Calculated properties

Mo2TiWS8 (P-6m2, no. 187)
functional: rVV10
lowest zone-center optical phonon frequency (negative if imaginary): 18.76 cm⁻¹

FeMn4Ge3 (P4/mmm)
functional: DFT (PBEsol)
lowest zone-center optical phonon frequency (negative if imaginary): 41.31 cm⁻¹

ScCuS2 (I-42d, no. 122)
functional: r2SCAN meta-GGA
lowest zone-center optical phonon frequency (negative if imaginary): 65.35 cm⁻¹
mean high-frequency relative permittivity: 7.554
long-wavelength index of refraction (isotropic average): 2.748

AgCs2Br (P4/mmm, no. 123)
functional: r2SCAN meta-GGA
lowest zone-center optical phonon frequency (negative if imaginary): 40.06 cm⁻¹

Sn2GeSi5 (P3m1, no. 156), +0.8% biaxial strain in the (0001) plane
functional: HSE06 hybrid DFT
lowest zone-center optical phonon frequency (negative if imaginary): 50.48 cm⁻¹

Sn2Ge3SSe4 (R3m)
functional: r2SCAN meta-GGA
remark: doubtful: it relaxed to a cell whose proportions differ from the given one's by over 8%
lowest zone-center optical phonon frequency (negative if imaginary): 33.66 cm⁻¹

Pd2NiTi (P4/mmm, no. 123), at 3 GPa
functional: PET-OMat-S (machine-learned potential)
lowest zone-center optical phonon frequency (negative if imaginary): 128.5 cm⁻¹

ZnHg2Cd2S5 (I-4m2, no. 119), -1.5% biaxial strain in the (001) plane, other dimensions held
functional: HSE06 hybrid DFT
lowest zone-center optical phonon frequency (negative if imaginary): 27.66 cm⁻¹

MgBe2ZnS4 (P-42m), +2% biaxial strain in the (001) plane
functional: SOGGA
lowest zone-center optical phonon frequency (negative if imaginary): 109.4 cm⁻¹

HgCd4SSe4 (R3m, no. 160), -0.8% biaxial strain in the (0001) plane
functional: PET-MAD-S 1.6 (machine-learned potential)
lowest zone-center optical phonon frequency (negative if imaginary): 19.95 cm⁻¹

NiAlRu2 (Pmm2, no. 25)
functional: DFT (PBEsol)
lowest zone-center optical phonon frequency (negative if imaginary): 149.1 cm⁻¹
λep: 0.286
electron MFP at 300 K: 6.823 nm

PtS2Cl2 (C2/m, no. 12), +0.8% uniaxial strain along [010]
functional: vdW-DF3-opt2
lowest zone-center optical phonon frequency (negative if imaginary): 98.55 cm⁻¹

Cd3Zn3S5Se (P3m1)
functional: DFT (PBEsol)
lowest zone-center optical phonon frequency (negative if imaginary): 28.70 cm⁻¹

Cd3In2GaP3Se3 (Cm), +1.6% biaxial strain in the (010) plane
functional: PET-OMat-S (machine-learned potential)
lowest zone-center optical phonon frequency (negative if imaginary): 46.02 cm⁻¹

Pb5Sn3Rh4 (P-43m, no. 215), -1.2% uniaxial strain along [110]
functional: DFT (PBEsol)
lowest zone-center optical phonon frequency (negative if imaginary): 48.21 cm⁻¹

In2GaZnAu4Eu2 (C222, no. 21)
functional: r2SCAN meta-GGA
lowest zone-center optical phonon frequency (negative if imaginary): 36.41 cm⁻¹